Q: What does HSE06 with independent particles, at long wavelengths give for CdZn2S3 [Cc] (wavelength: 400)?
A: The HSE06 independent-particle refractive index in the long-wavelength limit is 2.23 and the static-limit birefringence Δn(0) at the HSE06 independent-particle level is 0.011.

Q: What does HSE06 with independent particles, at long wavelengths give for SrZn<sub>2</sub>As<sub>2</sub> [P-3m1, trigonal] (wavelength: 589)?
A: The HSE06 independent-particle refractive index in the long-wavelength limit is 3.09 and the static-limit birefringence Δn(0) at the HSE06 independent-particle level is 0.014.

Task: estimate the HSE06 with independent particles, at long wavelengths result for zircon (ZrSiO<sub>4</sub>) (wavelength: 589).
Answer: HSE06 independent-particle refractive index in the long-wavelength limit 1.87 and static-limit birefringence Δn(0) at the HSE06 independent-particle level 0.056
Measurements on it find a refractive index of 1.923 (zircon, at 589 nm, approximate) and a size of the birefringence of 0.055 (zircon, at 589 nm).